Simulation summary

| Compound | System | Method | Remark | Result |
|---|---|---|---|---|
| hydroxylated α-cristobalite SiO$_2$(101) with 4.9 single silanols per nm² | reaction O-TaCl4* + BH3 → O-TaHCl3* + BH2Cl (ligand swap with a co-reactant; following O-H* + TaCl5 → O-TaCl4* + HCl; the grafted Ta is bonded to one O and one OH of the surface), slab model with a 1.63 nm² lateral cell | r2SCAN+rVV10 | not checked against measurements; the saddle may be that of another motion | activation energy with respect to the adsorbed reactant 1.15 eV; relative energy of the transition state (zero = separated reactants) 0.28 eV; reverse activation energy from the adsorbed products 0.41 eV; maximum uphill energy along the full pathway through desorption, from any state to any later one 1.44 eV |
| Si(111), with one H on each top Si atom | etch step (*Si)GeH2F → *SiH + GeHF(g) (GeHF leaving), 1.15 nm² cell | HSE06-D3(BJ)//r2SCAN+rVV10 | r2SCAN+rVV10 missed its lab check on barriers; a higher saddle may lie on the way; other bonds change too; the products lie above the transition state; the saddle covers only a later part of the step | energy barrier 1.20 eV; effective activation energy E$_a$,eff (largest uphill climb from any state to a later one, desorption included) 1.71 eV |